| Compound | Space group | System | Theory | Remark | Result |
|---|---|---|---|---|---|
| one rhodium atom incorporated on the tungsten sublattice of tetragonal WSi2 at 3.1 Å below the silicon-terminated (112) face | - | - | rev-vdW-DF2 | - | vertical offset of Rh above the highest atoms of the clean substrate -3.23 Å; off-site relaxation distance of rhodium 0.09 Å; distance from the rhodium atom to its nearest silicon neighbor 2.56 Å; Rh Bader charge -0.75 e; max. host atom displacement 0.17 Å |
| MoOF4* → MoOF3* + F* on Mo(110) precovered with 10.7 F/nm² | - | surface cell area 1.12 nm² | harmonic transition-state theory on RPBE//rev-vdW-DF2 | the layer rearranges into a higher form than its reference, and a lower one may exist; an adsorbed state may be short-lived; the layer has a lower arrangement that the search missed; may be too fast, as any rise to the separated fragments isn't counted | log10 of the rate constant of the forward reaction in s⁻¹ at 200 °C 11.2; log10 of the rate constant of the forward reaction in s⁻¹ at 300 °C 11.5; log10 of the rate constant of the forward reaction in s⁻¹ at 400 °C 11.7 |
| TMS-functionalized SiO2(101) (α-cristobalite, 2.4 OTMS and 2.4 OH per nm²) | - | band of the antisymmetric C-H stretch of CH3 bonded to Si (6 modes per cell) at the reacting site before the step O-H* + HfCl4 → O-HfCl3* + HCl, cell area 1.6 nm² | DFT-PBEsol | such values missed their lab check in r2SCAN+rVV10; one of several forms of this termination | mean harmonic wavenumber weighted by IR intensity 3043 1/cm |
| amorphous indium-zinc oxide (1:5 In:Zn) | - | O atom (bonded to 2 In and 2 Zn; 2.87 Å from the defect) at an O vacancy holding one H (charge -1; as H on metal; the missing O was bonded to 2 In and 2 Zn; nearest metals Zn at 1.8 Å, In at 2.3 Å, In at 2.4 Å, Zn at 2.7 Å and Zn at 3.6 Å) | LAK on r2SCAN geometries | such values missed their lab check; a learned potential made the glass; it may ionize in a larger cell; metals trap two of the electrons, and in HSE06 such forms are almost never as stable as charge +1 | ¹⁷O C_Q 2.46 MHz |
| MgZnO2 (Pmc21) with Ga on 3.12% of the Zn sites (6.6×10²⁰ cm⁻³) | - | ordered alloy, periodic array of neutral dopants, at the undoped r2SCAN lattice, no spin-orbit coupling | LAK on r2SCAN geometries | not checked against measurements | no. of mobile electrons per dopant atom 1 |
| boundary diffusion of the substitutional-Pd/Ni-site-vacancy pair along the Σ3 (112) symmetric tilt boundary with [1-10] tilt axis in CsCl-type NiAl | - | - | DFT-PBEsol | not checked against measurements | segregation energy relative to the same defect in bulk NiAl (negative = favourable) -0.28 eV |
| the aqueous cleavage of the Si-Ge bond of Si(GeH3)(OH)2-GeH3 (a cluster model of SiGe) by HF | - | 4 further explicit waters, etchant at 1 mol/L, associative path | ωB97M-V/SMD//B3LYP-D4 | this method missed its lab check; the change with temperature is unreliable; ωB97M-V's barriers for Ge and SiGe are far above those from measured etch rates | activation free energy at 80 °C (largest rise from the reactants or any earlier minimum) 65.0 kJ mol⁻¹; decadic logarithm of the Eyring–Polanyi rate per bond in s⁻¹ at 80 °C with etchant at 1 mol dm⁻³ 3.2 |
| amorphous InGaZnO4 of low density (4.75 g/cm³) | - | O atom (of those within 4 Å) whose 1s level changes most at an O vacancy holding one H (charge -1; with two electrons trapped on metals) | DFT-r2SCAN | such values missed their lab check; a learned potential made the glass; most sites may ionize in a larger cell; some sites aren't minima in HSE06; some sites include a lasting rearrangement of the glass; most sites are probably less stable than at charge +1 | unsigned ¹⁷O QCC (C_Q), avg. of 26 sites 4.17 MHz; minimum magnitude of the ¹⁷O quadrupolar coupling constant C_Q over 26 sites 1.54 MHz; ¹⁷O C_Q magnitude (max of 26 sites) 6.56 MHz; 1σ scatter of absolute ¹⁷O C_Q values over 26 sites 1.37 MHz; 3-site mean of the magnitude of C_Q = eQV_zz/h for O-17 bound to 2 In and 1 Ga 4.89 MHz |
| hydroxylated monoclinic HfO2(-111), with 2.3 terminal OH and 2.3 bridging OH per nm², after 4.6 exchanges per nm² of OH for F | - | one impact of a neutral 25 eV Ar atom, incident along the normal, on a line that passes 1.81 Å from O 0.2 Å below the top and 0.91 Å from O 1.0 Å below the top, slab at 0 K, depths below the host's highest atom, negative above it | r2SCAN molecular dynamics | one trajectory, not a mean | ΔPE at 45.9 fs 10.84 eV; ΔPE at 87.1 fs 13.34 eV; ΔPE at 120 fs 13.97 eV; ΔPE at 135 fs 13.81 eV; ΔPE at 165 fs 10.41 eV; ΔPE at 206.1 fs 8.99 eV |
| amorphous gallium-zinc oxide (1:1 Ga:Zn) | - | Zn atom (bonded to 4 O; 3.70 Å from the defect) at interstitial H (charge +1; as a hydroxyl; nearest metals Zn at 2.3 Å, Zn at 2.3 Å, Ga at 2.4 Å, Zn at 2.5 Å and Ga at 3.0 Å) | LAK on r2SCAN geometries | such values missed their lab check; a learned potential made the glass | ⁶⁷Zn C_Q 22.9 MHz |
| clean α-Al2O3(1-102) surface | - | etch step CH3F(g) → CH3 (on 1 O) + F (on 1 Al) (CH3F breaking its C-F bond), 1.22 nm² surface cell | HSE06-D3(BJ)//r2SCAN+rVV10 | not checked against measurements | energy of adsorption before reaction (negative = favourable) -0.81 eV; reaction energy from separated reactants to product -1.60 eV |
| chlorine diffusion along the Σ=5 (001) twist boundary of face-centred cubic Rh | - | - | RPBE | the same calculation in r2SCAN missed its lab check; may depend on the cell's width | activation energy in the easiest direction minus the bulk value -0.97 eV; E_a,gb(min) − E_a,bulk + ΔE_seg -2.34 eV |
| HfZrO4 | Pc | Mg on Hf's site next to Sr on Hf's site, polar orthorhombic phase, Hf and Zr in alternate (001) planes, charge -1, spin 1/2, about C1 symmetry, nucleus: Hf with 7 O at 2.05 to 2.27 Å, 4.56 Å from the atom with the most spin | r2SCAN on HSE06 geometries | this charge is never the stable one; the isotropic part lacks core polarization | isotropic hyperfine coupling constant of ¹⁷⁷Hf 1.08 MHz; ¹⁷⁷Hf dipolar HFC A_dip (A∥ = A_iso + 2A_dip) 0.32 MHz |
| single Si atom adsorbed on clean InP(110) | - | - | transition-state theory on PBEsol with r2SCAN+rVV10's prefactor | the same calculation in r2SCAN+rVV10 missed its lab check on barriers; the adatom is metastable, as it's lower once it enters or rearranges the surface | hopping rate per path in the easiest direction at 25 °C 11 s⁻¹; hopping rate per path in the easiest direction at 100 °C 2500 s⁻¹; hopping rate per path in the easiest direction at 250 °C 1.2e+06 s⁻¹; hopping rate per path in the easiest direction at 400 °C 3.8e+07 s⁻¹ |
| vitreous MgSiO3 | - | one He atom, at one cell's bottleneck, in a ring of 3 Mg, 1 Si and 4 O atoms, centred 2.02 Å from the nearest atom of the undisturbed glass, closest contact He to O 2.15 Å | r2SCAN+rVV10 | not checked against measurements; a learned potential made the glass | permeation barrier (highest point on the lowest-barrier path through the glass, relative to the free gas) 0.77 eV; percolation barrier for diffusion through the glass, measured from the deepest site 0.76 eV; zero-point vibrational energy correction to the permeation barrier height 0.07 eV |
| amorphous In-Ga-Zn oxide (In:Ga:Zn = 2:1:1) | - | O atom (bonded to 1 In and 2 Ga; 2.80 Å from the defect) at an O vacancy with one H 3.1 Å away (charge -1; as H on metal; the missing O was bonded to 1 Ga and 2 Zn; the metals nearest to the vacant site are Zn at 1.6 Å, Ga at 1.6 Å, Zn at 2.2 Å, Zn at 2.6 Å and In at 3.3 Å) | LAK on r2SCAN geometries | such values missed their lab check; a learned potential made the glass; the structure isn't a minimum in HSE06; it may ionize in a larger cell; metals trap two of the electrons, and in HSE06 such forms are almost never as stable as charge +1 | ¹⁷O C_Q 4.90 MHz |